Computed values

Formula	Space group	System	experiment	Method	Result
Mg$_{3}$NiO$_{4}$	Pm$\bar{3}$m	temperature: 600	-	Boltzmann equation in the hybrid HSE06	mode-averaged relative phonon linewidth ⟨Γ/ω⟩ (HSE06 + BTE, 600 K) 2.48 %; wave-like tunneling fraction of κ$_{L}$ at 600 K from the Boltzmann transport equation with HSE06 5.11 %
Y4C2Cl5	Immm	-	-	r²SCAN	total magnetic moment per atom 0.0 μB/atom
AgZnGaSe$_{3}$	Cm	-	-	an optimally tuned hybrid with spin-orbit coupling	calculated VBM–CBM gap 1.4 eV
K$_{2}$WO$_{4}$ (potassium tungstate)	C2/m	(20$\bar{1}$) slab	-	r²SCAN	surface energy per unit area 0.2 J m⁻²
Rh$_{3}$Te$_{8}$	R$\bar{3}$	-	-	r²SCAN+rVV10	bulk modulus B$_{0}$ 72 GPa
Na$_{2}$SeO$_{4}$ (sodium selenate)	Fddd	-	formation enthalpy -254 kcal/mol (298 K)	HSE06	ΔE$_{f}$ -1.4 eV/atom
Zr$_{2}$BSb	P6$_{3}$/mmc	(10$\bar{1}$1) slab	-	r²SCAN	surface energy per unit area 1.6 J m⁻²
Ca$_{2}$PrSi$_{4}$	Immm	-	-	r²SCAN	modulus of rigidity 51.3 GPa; elastic modulus 124 GPa
La$_{3}$MoO$_{6}$	R$\bar{3}$	-	-	r²SCAN+U	min ω$_{opt}$(Γ) 81 cm⁻¹
ZrTi$_{2}$N$_{4}$	Cmcm	(001) slab	-	r²SCAN	surface energy per unit area 1.7 J m⁻²
Y$_{2}$Ge	Cmcm	-	-	r²SCAN+rVV10	ΔE$_{f}$ -0.8 eV/atom
Ti2AlSi3	Amm2	-	-	PBEsol	bulk modulus B$_{0}$ 136 GPa
NdZnIn	P6$_{3}$/mmc	-	-	Meep, on r²SCAN	image contrast of the mask's dense lines 92.9 %; best focus (BF) difference between two pitches on the photomask 15.9 nm
MgZr$_{3}$N	Pm$\bar{3}$m	-	-	linear response in r²SCAN	electron-phonon coupling constant λ 0.38
SiTe (silicon monotelluride)	P$\bar{3}$m1	-	-	r²SCAN+rVV10	crystallographic density D$_{x}$ 5.01 g cm⁻³; formation energy with respect to competing phases 133 meV/atom; cohesive energy per atom 3.61 eV/atom; N(E$_{F}$) 0.07 per eV per atom
CsPd$_{2}$O$_{3}$	R$\bar{3}$m	-	-	HSE06	total magnetic moment per atom 0.0 μB/atom
Sr$_{3}$CdO$_{4}$	Pm$\bar{3}$m	-	-	an independent-particle absorption spectrum (r²SCAN+rVV10, shifted to HSE06's gap)	zero-frequency birefringence at the independent-particle level 0.000; spread in the absorption edge across light polarizations 0.00 eV; index of refraction n(λ → ∞) at the independent-particle level 2.01; ion-clamped dielectric constant within the independent-particle approximation (IPA) 4.03; calculated absorption onset offset E$_{onset}$ − E$_{g}$ 0.57 eV
Lu$_{2}$UO$_{6}$	Immm	-	-	r²SCAN	lattice thermal conductivity along the a axis at 300 K from the Boltzmann transport equation with r2SCAN 8.13 W/(m K); b-axis lattice thermal conductivity at 300 K from the Boltzmann transport equation with r2SCAN 8.48 W/(m K); phonon thermal conductivity along the c axis at 300 K from r2SCAN Boltzmann transport calculations 8.16 W/(m K); mean free path above which phonons carry half of the heat at 300 K (Boltzmann transport, r²SCAN) 22.9 nm; κ$_{L}$ (avg., isotopically pure, 300 K, r2SCAN-BTE) 8.26 W/(m K); relative weight of four-phonon processes in the scattering of heat-conducting phonons at 300 K (r2SCAN Boltzmann transport) 5.1 %
Zn2SiSe4	I-4	(112) surface	-	r²SCAN+rVV10	surface energy per unit area 0.7 J m⁻²
ZrBi$_{2}$	I4/mmm	-	-	r²SCAN+rVV10	ΔE$_{f}$ -0.3 eV/atom
Ga$_{2}$SnO$_{4}$	Ama2	-	-	r²SCAN	ΔE$_{f}$ -1.8 eV/atom
LaIrO$_{4}$	P2$_{1}$/c	temperature: 300	-	PET-OMat, anharmonic (SCPH), on a structure that the potential relaxed and DFT didn't	lowest static mode wavenumber in the superlattice at 300 K from SCPH using a machine-learned force field 12 cm⁻¹; static ω of the softest cell-doubling phonon (T = 300 K, SCPH, ML potential) 12 cm⁻¹; anharmonicity measure σ including zero-point motion at 300 K from SCPH with a machine-learned potential 0.24; MLIP-based SCPH lattice vibrational free energy at 300 K 23.2 meV/atom; temperature above which the structure is dynamically stable by SCPH with a machine-learning interatomic potential 100 K; anharmonicity score at 300 K for classical nuclei from SCPH with an ML potential 0.22
BaAgSF	P4/nmm	-	-	HSE06	calculated E$_{g}$ (direct) 2.59 eV
Na$_{5}$BiO$_{5}$	C2/m	(010) slab	-	r²SCAN	ionisation energy 4.4 eV